Computed values

Sc$_{4}$TiO$_{4}$Se$_{4}$ (1 0 0) (C2/m), slab thickness = 6.6 Å by r2SCAN → average nearest-neighbour interatomic distance 2.223 angstrom, geometric slab thickness excluding atomic radii 5.284 angstrom, smallest interatomic separation 1.938 angstrom
CaTaGe (1 0 1) (P4/nmm), slab thickness = 7.2 Å by r2SCAN → workfunction 2.32 eV